HfTiAu2 (P4mm) by PBEsol+SOC (remark: doubtful: it includes the strain energy of another functional's geometry) -> heat of formation -0.53 eV per atom
Cu3Sn (P6_3/mmc) by HISS -> lowest zone-center optical phonon frequency (negative if imaginary) 90.38 cm⁻¹
TiMoSi4C6 (Pmm2) by PBEsol (remark: without LO-TO splitting) -> highest optical phonon frequency at Γ 859 cm⁻¹
MgHg2Se2Te (Imm2) by r2SCAN -> calculated lowest direct bandgap 0.420 eV